DFT results

W2Ir3Co3 (P-6m2) by MS0 (remark: doubtful: it includes the strain energy of another functional's geometry) → formation energy from the elements -0.3 eV atom⁻¹
Cd4SSeTe2 (C2/m) by vdW-DF2 → formation energy from the elements -0.4 eV atom⁻¹
SrCaTe4 (P4/nbm), -0.8% uniaxial strain along [110] by HSEsol → calculated min. direct gap 1.563 eV
Ba4 Cd1 Mg3 (P4/mmm, No. 123) by GGA-PBEsol → bulk modulus B 19 GPa